Computed values

Ba2Ni2As2N in P-1
functional: GGA-PBEsol
calculated VBM–CBM gap: 0.0 eV